compound	system	method	remark	result
Mo–O bond cleavage in MoO₂(OH)-OMoO₂OH (a cluster model of MoO₃) by H₂PO₄⁻ in aqueous solution	3 further explicit waters, etchant at 1 mol/L, a path on which the metal first binds the new group	ωB97M-V/C-PCM//B3LYP-D4	this method missed its lab check; the change with temperature is unreliable; the vibrations don't confirm a saddle; the metal has fewer neighbors than in many solids, so may react far more easily than its film; the metal may hold too few waters; ωB97M-V's barriers on metals are below measured ones; forms with a further bridge, which can be much lower, were left out	log10 of the Eyring rate constant per bond (s⁻¹) at 80 °C and 1 M etchant 6.9; log10 of the Eyring rate constant per bond (s⁻¹) at 160 °C and 1 M etchant 8.0
aqueous oxidation of the Si-B bond of SiH2(OH)-BH3⁻ (a cluster model of boron-doped silicon) by H2O2	3 further explicit waters, etchant at 1 mol/L, one-step oxidation	r2SCAN-D4/SMD//B3LYP-D4	this method missed its lab check; the change with temperature is unreliable; B3LYP-D4 and ωB97M-V disagree, so the saddle may be misplaced	log10 of the Eyring rate constant per bond (s⁻¹) at 80 °C and 1 M etchant 0.1